Simulation summary

* In2O3 (C2/m): DFT (PBEsol) calculated band gap E_g 0.85 eV; vs expt.: In2O3 (cubic, Ia-3): band gap 2.8 eV (direct)
* hexagonal NiSe (P63/mmc), at 2.5 GPa: SCAN calculated band gap E_g 0.00 eV